hybrid DFT (HSE06) predicts that a neutral vacant Pd site (site 1 of 5) in Pd14TiZr in P4/mmm (32-atom cell, from the pure elements) (remark: doubtful: it includes the strain energy of another functional's geometry) has a formation enthalpy of 1.51 eV. DFT (r2SCAN) gives Ni at the Pt position in PtTa in P4/nmm (1 in 16) a substitutional energy of 0.92 eV. DFT (r2SCAN) gives Sn at the Pb position (site 2 of 4) in Pb8STe7 in P-1 (1 in 16) (remark: doubtful: the cells may differ in a second way, such as a distortion that only some of them made, so their differences needn't come from the stated change) a calculated width of the largest electronic gap close to E_F of 0.888 eV and a calculated ε(lowest unoccupied) − ε(highest occupied) of 0.888 eV. DFT (r2SCAN) gives Ga3InN2Sb2 in R3m a length of lattice vector a of 3.837 Å, a unit-cell parameter c of 38.75 Å, a theoretical density of 6.005 g/cc, a mean distance to the closest neighbouring atom of 2.250 Å and a separation of the closest pair of atoms of 1.909 Å. DFT (PBEsol) gives a neutral vacant Sn site in a sheet of SnLiBr3 (20-atom cell, from the pure elements) a formation enthalpy of 2.08 eV. DFT (PBEsol) gives a neutral Al vacancy in La3FeAl3Si2 in P31m (27-atom cell, from the pure elements) a formation enthalpy of 1.67 eV. MACE-MPA-0 (machine-learned potential) gives Na2CN2 in C2/m a cell volume per atom of 13.9 A^3/atom. vdW-DF-cx gives Ga2Cr3Mn in Amm2 (remark: doubtful: it includes the strain energy of another functional's geometry) a mixing enthalpy with respect to I4/mmm Mn2Ga and I4/mmm Cr2Ga of -12.76 meV atom⁻¹. DFT (r2SCAN) gives a neutral As-on-Sb antisite in In4PAs2Sb in I-4 (32-atom cell, from the pure elements) a formation enthalpy of -0.37 eV. DFT (PBEsol) predicts that the (010) surface of PtNi3Si4 in P21/m (3.4 Å film) has a vacuum work function of 4.95 eV. DFT (r2SCAN) predicts that the (100) surface of Ba2CdBi2 in Cmc21 (10.0 Å film) has an E_vac − E_VBM of 3.62 eV. DFT (PBEsol) gives a neutral vacant Ti site (site 2 of 2) in Nb3Ti4N7 in C2/m (42-atom cell, from the pure elements) a formation enthalpy of 3.01 eV. hybrid DFT (HSE06) gives Al at the In position (site 2 of 3) in In3B3P5As in P3m1 (1 in 9) (remark: doubtful: it includes the strain energy of another functional's geometry) a substitutional energy of -1.51 eV. SOGGA gives In at the Al position in Al2Pd in Fm-3m (1 in 32) (remark: doubtful) an average DOS within approximately ±0.4 eV of the Fermi level of 0.341 states/eV per atom. hybrid DFT (HSE06) predicts that the (010) surface of PdNiSn4 in P21/c (13.9 Å film) (remark: doubtful) has an average DOS within approximately ±0.2 eV of the Fermi level of 0.257 states/eV per atom. DFT (r2SCAN) gives the (110) surface of LiCaCoH6 in F-43m (9.4 Å film) an E_vac − E_VBM of 5.07 eV.